Compound	Symmetry	System	Method	Remark	Result
α-quartz SiO2	P3221	vacancy-zirconium pair (VO–ZrSi), charge +1, spin 1/2, about C1 symmetry, nucleus: O with 2 Si at 1.59 to 1.65 Å, 1.59 Å from the atom with the most spin	r²SCAN on HSE06 geometries	this charge is never the stable one; in a test radical the isotropic part was over 25% off the all-electron value	isotropic ¹⁷O hyperfine coupling a -65.3 MHz; axial ¹⁷O hyperfine coupling b (A∥ = a + 2b) -12.4 MHz
R3m InGaZnO4 with 11.1% of the In atoms replaced by Ta (1.4×10²¹ cm⁻³)	-	Ga and Zn on separate crystal planes, periodically arranged neutral dopants, cell fixed to the undoped r2SCAN one, spin-orbit interaction omitted	LAK on r²SCAN geometries	the same calculation in HSE06 missed its lab check; its carriers are neither clearly free nor bound	theoretical change in the band gap on doping (between the host-like band edges) -0.033 eV
a free-standing (210) film of 3 cation layers cut from antipolar orthorhombic (Pbca) ZrO2	-	indexed on a 10.1 × 5.3 × 5.1 Å cell, bare	one-shot HSE06 on r²SCAN+rVV10 orbitals and geometries	this method missed its lab check; it may have no barrier to the lower form; only metastable; the k-mesh can miss a band edge	ionisation energy (from the bulk band edge, face with the higher vacuum level) 7.02 eV; ionisation energy (from the bulk band edge, face with the lower vacuum level) 6.76 eV
Al(C2H5)3Cl* → Al(C2H5)2Cl* + C2H5* on Al/Sc-terminated Al3Sc(111)	-	-	harmonic transition-state theory on RPBE//rev-vdW-DF2	-	log10 of the forward rate constant in s⁻¹ (200 °C) 6.9; log10 of the forward rate constant in s⁻¹ (300 °C) 7.9; log10 of the forward rate constant in s⁻¹ (400 °C) 8.6; log10 of the backward rate constant in s⁻¹ (300 °C, per site at unit coverages) 4.5
oxygen vacancy in amorphous In–Ga–Zn–O (In:Ga:Zn = 4:1:1)	-	model 4 (174 atoms/cell), Fermi level at EC, reservoir ½O2	HISS	a learned potential made the glass; not checked against measurements; corrected for the glass's own relaxation	formation energy at the most stable site (charge +2) 1.70 eV
gaseous WBr3	-	name: tungsten tribromide	ωB97M-V without VV10//ωB97X-D3(BJ)	not checked against measurements	mean static electronic polarizability 15.9 Å³
process NbCl4(g) + e⁻ → NbCl3(g) + Cl⁺(g) + 2e⁻	-	-	PBE0-D3(BJ)//ωB97X-D3(BJ)	not checked against measurements	thermochemical threshold energy at 0 K 17.10 eV
gas-phase dissociative electron attachment e⁻ + TeH(SMe) → TeH⁻ + SMe	-	-	B2GP-PLYP-D3(BJ)//ωB97X-D3(BJ)	not checked against measurements	thermochemical threshold energy at 0 K 0.08 eV
an extra Sb atom in amorphous Si2N2O	-	charge +1, Fermi level at mid-gap, mean over cells' lowest sites	r²SCAN+rVV10 on r²SCAN geometries	not checked against measurements; a learned potential made the glass; the guest binds to a flaw of the glass in some cells	solution energy (against bulk Sb) 2.52 eV; solution energy (against a free Sb atom) -0.27 eV
polar tetragonal (P4mm) PbTiO3(001) slab between the (001) faces of two short-circuited platinum electrodes	-	17 cation planes thick, ending in TiO2, fcc Pt strained to fit the film, abrupt single-domain model, with Nb in place of all the outermost cations at its top interface, polarized toward the top interface	PBEsol with a finer k-mesh on r²SCAN+rVV10 geometries	the same calculation in HSE06 missed its lab check	electron barrier (interface that the polarization points away from) 0.75 eV; electron barrier (interface that the polarization points toward) 0.56 eV; hole barrier (interface that the polarization points away from) 0.95 eV; hole barrier (interface that the polarization points toward) 1.14 eV
gas-phase dissociation Cu(acac)(NH3) → Cu(NH3) + acac	-	acac: acetylacetonato	ωB97M-V//ωB97X-D3(BJ)	not checked against measurements	bond dissociation energy at 0 K 4.05 eV
an O vacancy with added 2 H near the interface of amorphous SiO2 on amorphous InGaZnO4 (model 2)	-	2.3 Å into the amorphous InGaZnO4 from interface 1	HSE06	one site in one model; one charge is only metastable; the glass itself may hold the carrier; this method missed its lab check	transition level above valence band of amorphous InGaZnO4 (+2/+1) 3.39 eV
a-InGaZnO (In:Ga:Zn = 1:1:2)	-	Ga atom (neighbours O at 1.83, 1.85 and 1.86 Å; H at 1.63 Å; nearest metal Ga at 3.02 Å; 1.63 Å from the defect) at an O vacancy holding two H (charge +1; as two H on metals; the missing O was bonded to 1 Ga and 2 Zn; nearest metals Ga at 1.9 Å, Zn at 2.0 Å, Zn at 2.2 Å, Zn at 3.2 Å and Ga at 3.3 Å)	LAK on r²SCAN geometries	a learned potential made the glass; the structure isn't a minimum in HSE06; the isotropic part lacks core polarization; this form is never the stable one in HSE06	isotropic ⁶⁹Ga hyperfine coupling 25.0 MHz; principal ⁶⁹Ga hyperfine value (smallest in size) 20.3 MHz; principal ⁶⁹Ga hyperfine value (middle in size) 20.8 MHz; principal ⁶⁹Ga hyperfine value (largest in size) 33.9 MHz
wurtzite GaN with 4.17% Li and 4.17% P on the cation sublattice	-	no applied stress, one SQS realization with cell contents Ga44Li2P2N48	HSE06	not checked against measurements	lattice constant a 3.173 Å; lattice constant c 5.160 Å
Si2N2O	Cmc21	copper substituting for silicon (CuSi), charge +1, spin 2, about C1 symmetry, nucleus: N with 2 Si at 1.76 Å and 1 Cu at 1.85 Å, 1.85 Å from the atom with the most spin	r²SCAN on HSE06 geometries	in a test radical the isotropic part was over 25% off the all-electron value	isotropic ¹⁴N hyperfine coupling a 16.8 MHz; axial ¹⁴N hyperfine coupling b (A∥ = a + 2b) 5.90 MHz
threefold-coordinated Ga atom with one dangling bond and three N neighbours, near the interface between SiO2 and the polar faces of GaN	-	0.7 Å into the GaN from interface 1, the Ga face, (0001), of GaN against SiO2, total charge 0, reaction: Ga• + H2O → Ga-OH + H	HSE06 + transition-state theory with a kT/h prefactor	one path at one site in one model; the released atom ends up bonded, not free; an end point may not be fully relaxed; may include a change elsewhere in the stack; not checked against measurements	log10 of the zero-point-corrected forward rate per second (at 125 °C) -6.4; log10 of the zero-point-corrected forward rate per second (at 400 °C) 1.7
polar orthorhombic (Pca21) ZrO2 with Sc on 6.25% of the cation sites and compensating vacancies on 1.56% of the O sites	-	(111) film at -2% biaxial strain, one quasi-random Zr30Sc2O63 cell, single domain, axis 1 the long one and 3 along the polarization as counted from fluorite	PBEsol	not checked against measurements	elastic constant C11 392 GPa; elastic constant C22 378 GPa; elastic constant C33 370 GPa; elastic constant C23 134 GPa; elastic constant C13 134 GPa; elastic constant C12 172 GPa
hcp Ru(0001) / C2/m CuAl(010) junction	-	bottom layer named first, 11:1 surface-cell coincidence, residual strain ≤ 2.7%, close-packed rows at 5° to those of the preceding crystal	r2SCAN	an idealized interface; a lower structure may exist	interlayer spacing (between the lower Ru and the upper CuAl) 2.14 Å; shortest Ru-Al distance (between the lower Ru and the upper CuAl) 2.54 Å; shortest Ru-Cu distance (between the lower Ru and the upper CuAl) 2.66 Å
a-TiO2 with a surface OH coverage of 4.1 per nm²	-	reaction O-H* + Ru(chd)(CO)3 → O-Ru(CO)3(chd·H)* (Ru(chd)(CO)3 = tricarbonyl(1,3-cyclohexadiene)ruthenium), lateral cell area 1.46 nm², under 10 Pa of gas	transition-state theory on optB88-vdW//r²SCAN+rVV10	r2SCAN+rVV10 missed its lab check on sticking probabilities; one patch of a glass that a learned potential made; the product can fall back, so it assumes a further step that takes 1 s	log10 of the net rate per site in s⁻¹, ignoring competing reactions (150 °C) -2.8; log10 of the net rate per site in s⁻¹, ignoring competing reactions (250 °C) -5.2; log10 of the net rate per site in s⁻¹, ignoring competing reactions (350 °C) -6.9; log10 of the net rate per site in s⁻¹, ignoring competing reactions (450 °C) -8.1
amorphous Si3N4 with 4.3 NH2 and 4.3 NH per nm²	-	reaction Mo(CO)6 → Mo(CO)5* + CO at a full inhibitor layer of butyltrihydroxysilane (bound by Si(nBu)(OH)3 + NH2* → SiC4H11O3* + NH3; 3.4 per nm²), less one molecule per cell,, 1.16 nm² cell	optB88-vdW//r²SCAN+rVV10	not checked against measurements; its edge-sharing tetrahedra may be unusually reactive; one patch of a glass that a learned potential made; the reference layer relaxed to a lower form; the slab has a lower form	reaction energy (from the separated reactants to the adsorbed products) 0.56 eV; reaction energy (from the separated reactants to the separated products) 0.44 eV
a-InGaZnO4 with interstitial H	-	-	r2SCAN	a learned potential made the glass; not checked against measurements; in r2SCAN it would probably ionise first at some sites	standard deviation over sites of the lowest single-hop barrier (charge -1, H moves among the metals) 0.33 eV
surface reaction Ru(CH2CHCHCH2)_ads → Ru(CH2CHCHCH)_ads + H_ads on Ru(0001) with 11.8 × 10¹⁴ cm⁻² of preadsorbed O	-	simulation cell of 1.02 nm² in the surface plane	harmonic transition-state theory on r²SCAN+rVV10//rev-vdW-DF2	the same calculation in rev-vdW-DF2 missed its lab check on clean surfaces' barriers; the barrier may be too high, as the path starts above the reactants' lowest state	log10 of the forward rate constant in s⁻¹ (200 °C) 0.3; log10 of the forward rate constant in s⁻¹ (300 °C) 2.5; log10 of the forward rate constant in s⁻¹ (400 °C) 4.0; log10 of the backward rate constant in s⁻¹ (300 °C, per site at unit coverages) 8.8
F⁻ + OsF4 dissociation channel of isolated OsF5⁻	-	-	ωB97M-V//ωB97X-D3(BJ)	not checked against measurements; a ground state's spin is unsure	dissociation energy at 0 K 3.92 eV
Co	P63/mmc	free-standing 0.49 nm thick (11-20) film, 4 atomic layers	PBEsol	not checked against measurements	excess energy over the bulk crystal (0 K) 0.782 eV/atom; excess energy per nominal surface area (0 K) 2.98 J/m²